1. Ta4MoSi3C8 in P3m1, trigonal, Ge replacing C (site 4 of 8), substitution level 1/24: r2SCAN+D3(BJ) substitution energy E_sub 0.51 eV
2. AmP in Fm-3m: r2SCAN density of states within about 0.4 eV of the Fermi energy 2.062 states/eV per atom, spin polarization around the Fermi energy 96.01 %, Hill-averaged shear modulus GH 48.49 GPa, Hill-averaged Young's modulus 118.2 GPa, elastic stiffness coefficient c11 179.8 GPa, elastic stiffness coefficient c12 15.09 GPa
3. Cu2GaAlO4 in Pmma, orthorhombic, neutral Ga monovacancy, 32-atom supercell: r2SCAN total magnetization of the cell 3 μ_B, maximum local spin moment 0.268 μ_B
4. Zr2N2Te in P-3m1, trigonal, Nb replacing Zr, substitution level 1/12: HSE06 (remark: doubtful: it includes the strain energy of another functional's geometry) substitution energy E_sub 2.20 eV
5. (110) MoPt2Ge3 surface in Pmc21, orthorhombic, thickness t = 10.1 Å: r2SCAN surface energy σ 1.60 J/m^2
6. PtAgF6 in R-3: r2SCAN+SOC density of states within about 0.4 eV of the Fermi energy 0.667 states/eV per atom
7. Cd4Hf3SnO12 in P-1, triclinic: SevenNet-0 (machine-learned potential) atomic volume 12.7 Å3/atom
8. (100) AgZn4 surface in C2/m, monoclinic, thickness t = 11.8 Å: r2SCAN WF 4.26 eV